{"formula": "Si-terminated fluorite NiSi2(100) with a flat, clean surface", "case": "primitive 2D unit cell of the surface", "xc": "DFT (r2SCAN)", "relaxation of the top interlayer spacing (negative if it contracts) [%]": 11.2}